When interstitial Ar in 2H-MoTe2 [P63/mmc] is calculated with r2SCAN+rVV10 (remark: this charge state isn't settled), the Ar–Te nearest-neighbour bond length for charge 0 is 2.94 angstrom.